[DLPNO-CCSD(T)/CBS//B3LYP-D4 plus ωB97M-V/SMD solvation with no outer waters and a literature proton hydration energy] ionization of [NbO(C2O4)(OH)(H2O)2] in water to its conjugate base [NbO(C2O4)(OH)2(H2O)]⁻ and H⁺, ligand, in any protonation state: oxalate (remark: the same calculation in ωB97M-V/SMD missed its lab check; the method's mean absolute error on like measurements is 4.4 log units): pKa at 25 °C = -1.3
[PBE0-D3(BJ)/SMD//B3LYP-D4 with no outer waters and a literature proton hydration energy] solution-phase equilibrium [Pt(OH)(H2O)3]⁺ ⇄ [Pt(OH)2(H2O)2] + H⁺ (solvent: water) (remark: the same calculation in ωB97M-V/SMD missed its lab check; the method's mean absolute error on like measurements is 4.1 log units): pKa at 25 °C = 3.3
[LC-ωPBE-D3(BJ)/SMD//B3LYP-D4 with no outer waters and a literature proton hydration energy] aqueous protolytic equilibrium [Co(C3H4N2)(H2O)5]²⁺ ⇄ [Co(C3H4N2)(OH)(H2O)4]⁺ + H⁺, ligand, in any protonation state: pyrazole (remark: the same calculation in ωB97M-V/SMD missed its lab check; the method's mean absolute error on like measurements is 4.1 log units): pKa at 25 °C = 11.1
[DLPNO-CCSD(T)/CBS//B3LYP-D4 plus ωB97M-V/SMD solvation with no outer waters and a literature proton hydration energy] dissociation of H3PO2 into H⁺ and H2PO2⁻ in aqueous solution, ligand, in any protonation state: hypophosphite (remark: the same calculation in ωB97M-V/SMD missed its lab check; the method's mean absolute error on like measurements is 3.2 log units): pKa at 25 °C = 3.7
[LC-ωPBE-D3(BJ)/SMD//B3LYP-D4 with no outer waters and a literature proton hydration energy] solution-phase equilibrium [Al(C2O4)(H2O)4]⁺ ⇄ [Al(C2O4)(OH)(H2O)3] + H⁺ (solvent: water), ligand, in any protonation state: oxalate (remark: the same calculation in ωB97M-V/SMD missed its lab check; the method's mean absolute error on like measurements is 4.1 log units): pKa at 25 °C = 1.8
[PBE0-D3(BJ)/SMD//B3LYP-D4 with no outer waters and a literature proton hydration energy] aqueous equilibrium C6H22N4⁴⁺ ⇌ C6H21N4³⁺ + H⁺, ligand, in any protonation state: triethylenetetramine (remark: the same calculation in ωB97M-V/SMD missed its lab check; the method's mean absolute error on like measurements is 3.8 log units): pKa at 25 °C = 1.5
[r²SCAN-D4/SMD//B3LYP-D4 with 12 explicit outer waters] aqueous protolytic equilibrium [Ga(OH)(H2O)5]²⁺ ⇄ [Ga(OH)2(H2O)4]⁺ + H⁺ (remark: the same calculation in ωB97M-V/SMD missed its lab check; the method's mean absolute error on like measurements is 2.6 log units; a structure keeps a stray imaginary mode): pKa at 25 °C = 2.6
[PBE0-D3(BJ)/SMD//B3LYP-D4 with no outer waters and a literature proton hydration energy] ionization equilibrium MnF2(H2O)4 ⇄ H⁺ + MnF2(OH)(H2O)⁻ + 2 H2O in aqueous medium (remark: the same calculation in ωB97M-V/SMD missed its lab check; the method's mean absolute error on like measurements is 4.1 log units): pKa at 25 °C = 11.6
[ωB97M-V/SMD//B3LYP-D4 with 12 explicit outer waters] the aqueous equilibrium [SnCl2(OH)2(H2O)2] ⇌ [SnCl2(OH)3(H2O)]⁻ + H⁺ (remark: this method missed its lab check; the method's mean absolute error on like measurements is 1.6 log units): pKa at 25 °C = 2.2, standard Gibbs energy of reaction at 25 °C = 12.5 kJ/mol
[PBE0-D3(BJ)/SMD//B3LYP-D4 with no outer waters and a literature proton hydration energy] aqueous protolytic equilibrium [Cd(C6H5N3)(H2O)5]²⁺ ⇄ [Cd(C6H4N3)(H2O)5]⁺ + H⁺, ligand, in any protonation state: benzotriazole (remark: the same calculation in ωB97M-V/SMD missed its lab check; the method's mean absolute error on like measurements is 4.1 log units): pKa at 25 °C = 6.2
[ωB97M-V/SMD//B3LYP-D4 with 12 explicit outer waters plus a DLPNO-CCSD(T) correction found without them] aqueous protolytic equilibrium [Pd(H2O)4]²⁺ ⇄ [Pd(OH)(H2O)3]⁺ + H⁺ (remark: the same calculation in ωB97M-V/SMD missed its lab check; the method's mean absolute error on like measurements is 1.9 log units; a structure keeps a stray imaginary mode): pKa at 25 °C = 1.2
[DLPNO-CCSD(T)/CBS//B3LYP-D4 plus ωB97M-V/SMD solvation with no outer waters and a literature proton hydration energy] dissociation of HNO3 into H⁺ and NO3⁻ in aqueous solution, ligand, in any protonation state: nitrate (remark: the same calculation in ωB97M-V/SMD missed its lab check; the method's mean absolute error on like measurements is 3.2 log units): pKa at 25 °C = -2.7
[ωB97M-V/C-PCM//B3LYP-D4 with no outer waters and a literature proton hydration energy] dissociation of [CeCl2(H2O)7]⁺ into [CeCl2(OH)(H2O)5], H2O and H⁺ in water (remark: the same calculation in ωB97M-V/SMD missed its lab check): pKa at 25 °C = 6.0
[r²SCAN-D4/SMD//B3LYP-D4 with no outer waters and a literature proton hydration energy] aqueous protolytic equilibrium [TiCl(OH)(H2O)4]²⁺ ⇄ [TiOCl(H2O)4]⁺ + H⁺ (remark: the same calculation in ωB97M-V/SMD missed its lab check; the method's mean absolute error on like measurements is 4.0 log units): pKa at 25 °C = -9.3
[ωB97M-V/SMD//B3LYP-D4 with no outer waters and a literature proton hydration energy] ionization of [ZrF2(OH)2(H2O)2] in water to its conjugate base [ZrF2(OH)3(H2O)]⁻ and H⁺ (remark: this method missed its lab check; the method's mean absolute error on like measurements is 4.1 log units): pKa at 25 °C = 6.9, standard Gibbs energy of reaction at 25 °C = 39.4 kJ/mol
[r²SCAN-D4/SMD//B3LYP-D4 with 12 explicit outer waters] [Hf(C2H3O2)(OH)3(H2O)3] = [Hf(C2H3O2)(OH)4(H2O)]⁻ + H2O + H⁺ in water, ligand, in any protonation state: acetate (remark: the same calculation in ωB97M-V/SMD missed its lab check; the method's mean absolute error on like measurements is 2.6 log units): pKa at 25 °C = 5.3
[ωB97M-V/C-PCM//B3LYP-D4 with no outer waters and a literature proton hydration energy] the aqueous equilibrium [Pt(H2O)4]²⁺ ⇌ [Pt(OH)(H2O)3]⁺ + H⁺ (remark: the same calculation in ωB97M-V/SMD missed its lab check): pKa at 25 °C = -8.5
[ωB97M-V/SMD//B3LYP-D4 with no outer waters and a literature proton hydration energy] the aqueous equilibrium [CoCl(H2O)5]²⁺ ⇌ [CoCl(OH)(H2O)4]⁺ + H⁺ (remark: this method missed its lab check; the method's mean absolute error on like measurements is 4.1 log units; a closed shell was kept, though an open one is lower; a species may have a lower form): pKa at 25 °C = -3.5, standard Gibbs energy of reaction at 25 °C = -20.1 kJ/mol
[ωB97M-V/SMD//B3LYP-D4 with 12 explicit outer waters] ionization of [Ta(C3H2O4)(OH)3(H2O)] in water to its conjugate base [TaO(C3H2O4)(OH)2(H2O)]⁻ and H⁺, ligand, in any protonation state: malonate (remark: this method missed its lab check; the method's mean absolute error on like measurements is 1.6 log units): pKa at 25 °C = 2.1, standard Gibbs energy of reaction at 25 °C = 12.1 kJ/mol
[ωB97M-V/C-PCM//B3LYP-D4 with no outer waters and a literature proton hydration energy] solution-phase equilibrium [In(C3H2O4)(H2O)4]⁺ ⇄ [In(C3H2O4)(OH)(H2O)3] + H⁺ (solvent: water), ligand, in any protonation state: malonate (remark: the same calculation in ωB97M-V/SMD missed its lab check): pKa at 25 °C = -4.7
[PBE0-D3(BJ)/SMD//B3LYP-D4 with 12 explicit outer waters] solution-phase equilibrium [NiF(H2O)5]⁺ ⇄ [NiF(OH)(H2O)4] + H⁺ (solvent: water) (remark: the same calculation in ωB97M-V/SMD missed its lab check; the method's mean absolute error on like measurements is 2.2 log units): pKa at 25 °C = 9.8
[r²SCAN-D4/SMD//B3LYP-D4 with no outer waters and a literature proton hydration energy] ionization of [WOF3(OH)(H2O)] in water to its conjugate base [WO2F3(H2O)]⁻ and H⁺ (remark: the same calculation in ωB97M-V/SMD missed its lab check; the method's mean absolute error on like measurements is 4.0 log units): pKa at 25 °C = -3.0
[r²SCAN-D4/SMD//B3LYP-D4 with no outer waters and a literature proton hydration energy] dissociation of [Cu(C2H7O7P2)(H2O)4]⁺ into [Cu(C2H6O7P2)(H2O)3], H2O and H⁺ in water, ligand, in any protonation state: 1-hydroxyethane-1,1-diphosphonate (remark: the same calculation in ωB97M-V/SMD missed its lab check; the method's mean absolute error on like measurements is 4.0 log units): pKa at 25 °C = -4.2
[ωB97M-V/SMD//B3LYP-D4 with no outer waters and a literature proton hydration energy] aqueous protolytic equilibrium [Cd(C3H4N2)(H2O)5]²⁺ ⇄ [Cd(C3H4N2)(OH)(H2O)4]⁺ + H⁺, ligand, in any protonation state: imidazole (remark: this method missed its lab check; the method's mean absolute error on like measurements is 4.1 log units): pKa at 25 °C = 9.9, standard Gibbs energy of reaction at 25 °C = 56.5 kJ/mol
[ωB97M-V/SMD//B3LYP-D4 with no outer waters and a literature proton hydration energy] ionization of [MoO2(C3H3O4)(OH)(H2O)] in water to its conjugate base [MoO2(C3H2O4)(OH)(H2O)]⁻ and H⁺, ligand, in any protonation state: malonate (remark: this method missed its lab check; the method's mean absolute error on like measurements is 4.1 log units): pKa at 25 °C = -3.3, standard Gibbs energy of reaction at 25 °C = -18.8 kJ/mol
[ωB97M-V/SMD//B3LYP-D4 with no outer waters and a literature proton hydration energy] aqueous protolytic equilibrium [Ru(H2O)6]²⁺ ⇄ [Ru(OH)(H2O)5]⁺ + H⁺ (remark: this method missed its lab check; the method's mean absolute error on like measurements is 4.1 log units): pKa at 25 °C = 8.6, standard Gibbs energy of reaction at 25 °C = 48.9 kJ/mol
[r²SCAN-D4/SMD//B3LYP-D4 with 12 explicit outer waters] ionization of the monoanion [VO2(OH)2]⁻ to the dianion [VO3(OH)]²⁻ and H⁺ in aqueous media (remark: the same calculation in ωB97M-V/SMD missed its lab check; the method's mean absolute error on like measurements is 2.6 log units): pKa at 25 °C = 5.8
[ωB97M-V/SMD//B3LYP-D4 with 12 explicit outer waters] ionization of the monoanion [Ir(OH)4(H2O)2]⁻ to the dianion [Ir(OH)5(H2O)]²⁻ and H⁺ in aqueous media (remark: this method missed its lab check; the method's mean absolute error on like measurements is 1.6 log units): pKa at 25 °C = 11.0, standard Gibbs energy of reaction at 25 °C = 62.6 kJ/mol
[ωB97M-V/SMD//B3LYP-D4 with no outer waters and a literature proton hydration energy] aqueous-phase deprotonation [Cu(OH)(H2O)5]²⁺ → [CuO(H2O)4]⁺ + H⁺ + H2O (remark: this method missed its lab check; the method's mean absolute error on like measurements is 4.1 log units; a ligand is largely a radical, so the oxidation state is only formal): pKa at 25 °C = -4.0, standard Gibbs energy of reaction at 25 °C = -22.7 kJ/mol
[ωB97M-V/C-PCM//B3LYP-D4 with no outer waters and a literature proton hydration energy] the aqueous equilibrium [Fe(C3H3O4)(H2O)5]²⁺ ⇌ [Fe(C3H2O4)(H2O)4]⁺ + H2O + H⁺, ligand, in any protonation state: malonate (remark: the same calculation in ωB97M-V/SMD missed its lab check): pKa at 25 °C = -9.1
[r²SCAN-D4/SMD//B3LYP-D4 with 12 explicit outer waters] the aqueous equilibrium C6H16NO3⁺ ⇌ C6H15NO3 + H⁺, ligand, in any protonation state: triethanolamine (remark: the method's mean absolute error on like measurements is 2.0 log units): pKa at 25 °C = 9.1
[ωB97M-V/SMD//B3LYP-D4 with 12 explicit outer waters] ionization of the monoanion [MoO2(O2)(OH)]⁻ to the dianion [MoO3(O2)]²⁻ and H⁺ in aqueous media, ligand, in any protonation state: peroxide (remark: this method missed its lab check; the method's mean absolute error on like measurements is 1.6 log units): pKa at 25 °C = 7.9, standard Gibbs energy of reaction at 25 °C = 45.1 kJ/mol